Simulation summary

| formula | symmetry | method | remark | highest Γ-point phonon frequency [cm⁻¹] |
|---|---|---|---|---|
| SrCdF4 | R-3m | PET-MAD-S 1.6 (machine-learned potential) | without LO-TO splitting | 339 |